Computed values

* galena (PbS) in Fm-3m, +1.2% uniaxial strain along [001]: GW (G0W0@PBE) calculated energy gap 0.64 eV [observed: unstrained PbS (cubic, Fm-3m): band gap 0.41 eV (298 K)]